Calculated properties

At the DFT (r2SCAN) level, HgPb2I3Cl [#8] shows a reciprocal of the direction-averaged inverse hole effective mass of 1.207 m₀ and a highest Γ-point phonon frequency of the simulation cell of 147.2 cm^-1.
At the mBEEF level, MgSnTe2 [R-3m] shows a calculated band gap of 0.00 eV.
At the hybrid DFT (HSE06) level, TiPd3Zn2 [#123] shows a net magnetization of 0.14 μB per atom.
At the TPSSh level, Pb2ZnS3 [#63] (lattice fixed to that of Pb2CdS3) shows a calculated band gap of 1.15 eV.
According to HSEsol, PbTiF6 [#225] has a calculated lowest direct bandgap of 5.484 eV, a reciprocal of the direction-averaged inverse hole effective mass of 0.664 m₀, a Hill-averaged shear modulus GH of 18.39 GPa, a Young's modulus (Voigt–Reuss–Hill average) of 49.81 GPa, an elastic modulus C11 of 139.1 GPa and an elastic modulus C12 of 15.84 GPa.
At the DFT (r2SCAN) level, CdGa3 [#123] (remark: doubtful) shows an average nearest-neighbor distance of 3.000 Å.
According to SCAN+rVV10, In2Ge2ScGaTe6 [#5] (remark: doubtful: it includes the strain energy of another functional's geometry) has an enthalpy of mixing ΔH_mix from the Imm2 end members InGeGaTe3 and InGeScTe3 of -7.174 meV atom⁻¹.
At the mBEEF level, ordered Cd0.5Hg0.5S0.5Se0.5 [#160] shows a calculated band gap of 0.22 eV.
According to DFT (PBEsol), CsRbLi4P2 [Pmm2] (remark: doubtful) has a reciprocal of the direction-averaged inverse hole effective mass of 0.505 m₀.
At the DFT (r2SCAN) level, Pb4ZnCuO6 [C2/m] (on the lattice of Ba4ZnCuO6) shows a net magnetization of 0.08 μB per atom.
According to r²SCAN+D3(BJ), ordered Mo0.25W0.75SSe [#1] has a highest Γ-point phonon frequency of the simulation cell of 427.2 cm^-1 and an enthalpy of mixing ΔH_mix from the Cm end members MoSSe and WSSe of -1.771 meV atom⁻¹.
According to DFT (r2SCAN), MoPt2-type VPt2 [Immm] (+1% biaxial strain in the (001) plane) has a maximum distance from Pt to its first-shell neighbors of 2.809 Å and a strain along the (001) plane normal of -0.855 %.
According to DFT (r2SCAN), LaZrCo2Sn2 [#164] (lattice fixed to that of LaZrCo2Ge2) has an average nearest-neighbor distance of 2.649 Å and a mean bond length between the Sn site and its 4 nearest neighbours of 2.578 Å.
At the DFT (r2SCAN) level, BaMgCuAs2 [#119] shows an a-axis length of 4.216 Å, a cell length c of 12.98 Å, a theoretical density of 5.397 g cm⁻³ and an average nearest-neighbor distance of 2.753 Å.
According to WC, ordered Sn0.5Si0.5S2 [#82] (remark: doubtful: it includes the strain energy of another functional's geometry) has an enthalpy of mixing ΔH_mix from the I-42d end members SiS2 and SnS2 of -18.86 meV atom⁻¹.
At the DFT (r2SCAN) level, Nb4Rh [I4/m] shows a lowest Γ-point phonon frequency excluding acoustic modes (imaginary reported as negative) of 130.5 cm^-1.
According to rVV10, TiTe3 [#11] has a lowest Γ-point phonon frequency excluding acoustic modes (imaginary reported as negative) of 27.25 cm^-1.
At the DFT (r2SCAN) level, ordered GaP0.8As0.2 [#44] shows an incompressibility of 85 GPa.
At the hybrid DFT (HSE06) level, Ti6Ga2C [P4/mmm] (-1% uniaxial strain along [001]) shows a calculated band gap of 0.00 eV.
At the PET-OMAD-S (machine-learned potential) level, Ti2Hf3WC3 [#156] (remark: without LO-TO splitting) shows a highest-frequency Γ mode without LO–TO splitting of 630 cm^-1.
According to DFT (r2SCAN), VCrB2 [#38] (at 2.5 GPa) has an electronic density of states near the Fermi level (within about 0.2 eV) of 0.515 states/eV per atom and a ⟨vF⟩ of 3.696 10⁵ m/s.
At the DFT (r2SCAN) level, CuNO3 [#167] shows a calculated band gap of 0.49 eV.
At the B3PW91 level, CuVO3 [#8] shows a calculated band gap of 2.31 eV.
According to SevenNet-0 (machine-learned potential), Sr3AlPO3 [#194] has a formation energy per atom of -2.25 eV/atom.
According to revTPSS, BaMg3C4N8 [#166] has an electron band mass of 0.56 m₀.
According to DFT (PBEsol), MgHfZrPd [P4mm] has an elastic modulus C13 of 77.93 GPa, an elastic modulus C33 of 98.68 GPa, an elastic modulus C44 of 66.71 GPa, an isotropically averaged Drude plasma energy of 4.332 eV, an unscreened plasma energy in the basal plane of 4.527 eV and a bare c-axis plasma frequency ωp,c of 3.914 eV.
According to DFT (PBEsol), Y3Rh2Ag [P4/mmm] (+1.5% biaxial strain in the (001) plane) (remark: doubtful) has an electronic density of states near the Fermi level (within about 0.2 eV) of 0.719 states/eV per atom and an E_strain of 2.973 meV atom⁻¹.
According to hybrid DFT (HSE06), MgGeP2 [#122] has a calculated band gap of 2.13 eV. As measured, MgGeP2 (sphalerite, F-43m) has a band gap of 2.0 eV.
According to r²SCAN+rVV10, wurtzite GaSb (remark: doubtful: it includes the strain energy of another functional's geometry) has a total energy per atom referenced to the zinc-blende (B3) structure of 13.53 meV atom⁻¹.
According to MACE-MPA-0 (machine-learned potential), BeZnS2 [P3m1] has a Hill-averaged shear modulus GH of 39.08 GPa, a Young's modulus (Voigt–Reuss–Hill average) of 100.7 GPa, an elastic modulus C11 of 128.9 GPa, an elastic modulus C12 of 53.55 GPa, an elastic modulus C13 of 42.71 GPa and an elastic modulus C33 of 183.5 GPa.
At the M06-SX level, Ba2BiSbO6 [C2/m] (+2% uniaxial strain along [100]) shows a calculated lowest direct bandgap of 4.370 eV.
According to LAK, PbCd3SeS3 [#8] (remark: doubtful) has a reciprocal of the direction-averaged inverse hole effective mass of 1.060 m₀.